Calculated properties

## magnesium beryllium telluride (MgBe2Te3) (Cc), (010) surface plane, 6.3 Å film
DFT-HSE06 results
surface energy: 0.40 J/m2

## double perovskite Ba2CdTeO6(110) slab, 5.9 Å film
DFT-PBEsol results
surface energy: 0.96 J/m2

## V4Mo5 (I4/mmm), (110) surface, 12.9 Å film
PET-OMat-S (machine-learned potential) results
surface energy: 2.67 J/m2

## Hf3Si2 (P4/mbm), (100) surface, 14.0 Å film
DFT-r2SCAN results
surface energy: 2.48 J/m2

## W4Mo4Cr (Fmmm), (010) surface, 14.0 Å film
DFT-r2SCAN results
surface energy: 3.45 J/m2

## indium gallium aluminum selenide (In2GaAlSe6) (C2/c), (010) surface plane, 8.2 Å film
SevenNet-0+D3(BJ) (machine-learned potential) results
surface energy: 0.37 J/m2

## Ru-Ni-Cu compound RuNi2Cu (P4/mmm), (110) surface plane, 5.4 Å film
DFT-r2SCAN results
surface energy: 2.53 J/m2

## Ga3N2P (P3m1), (11-20) surface, 8.5 Å film
r2SCAN+D3(BJ)-ATM results
surface energy: 0.87 J/m2

## scandium silver telluride (ScAgTe2) (P-3m1), (11-20) surface plane, 10.4 Å film
r2SCAN+D3(BJ)-ATM results
surface energy: 0.65 J/m2

## chalcopyrite InGaSb2(110) slab, 11.2 Å film
PET-MAD-S 1.6+D3(BJ) (machine-learned potential) results
surface energy: 0.63 J/m2

## TiNi5 (Cmmm), (010) surface, 5.3 Å film
DFT-r2SCAN results
surface energy: 2.35 J/m2

## Au-Ag-Zn compound Au2AgZn (P4/mmm), (110) surface plane, 4.2 Å film
PET-MAD-S 1.6 (machine-learned potential) results
surface energy: 0.94 J/m2